Calculated properties

Formula & Space group & Case & Theory & Volume [Å³ per atom] \\
\hline
orthorhombic Fe₄Si₃Ge₃ & C222 & uniaxial strain ε = -1.5% along [001] & PBEsol & 12.4 \\
tetragonal CrAl₃ & I4/mmm & - & r2SCAN & 14.7 \\
orthorhombic NbVO₄ & Pmc2₁ & - & r2SCAN & 12.2 \\
RhCo2Ni9 & P4/mmm & - & MACE-MPA-0 (machine-learned potential) & 11.3 \\
orthorhombic Al₈SiCN₄S₂ & Amm2 & uniaxial strain ε = -1.5% along [100] & PBEsol & 13.7 \\
tetragonal SrNi₂Pb₂ & I4/mmm & - & HSE06 & 23.3 \\
trigonal KNiGaF₆ & P312 & - & PET-OMat-S (machine-learned potential) & 15.6 \\
trigonal Co₆NiSn₂Si₂ & P3m1 & - & r2SCAN & 12.7 \\